Simulation summary

r2SCAN+D3(BJ) gives a neutral P vacancy (site 3 of 3) in AsP3 (R3m) (64-atom cell) a density of states within about 0.4 eV of the Fermi level of 0.138 states/eV per atom.
r²SCAN predicts that Mg2Hg2PbGe3As8 (C2) has an energy of mixing from MgHgPb2As4 and MgHgGe2As4 in the I-4 structure of 10.88 meV/atom.